Q: What does r2SCAN meta-GGA give for Co5Si2B in I4/mcm?
A: The site moments (Si) is -0.04 μB and the site moments (B) is -0.05 μB.

Q: What does r²SCAN+U give for K4PaNp3O12 in R-3, No. 148?
A: The net magnetic moment is 0.3 μB/atom.

Q: What does r²SCAN+U give for MgInVO4 in P41, No. 76?
A: The site moments (V) is 1.55 μB.

Task: estimate the r2SCAN meta-GGA result for Nb2NiSe4 in C2/m, No. 12.
Answer: resistivity times mean free path along worst axis 73.3 ×10⁻¹⁶ Ω m²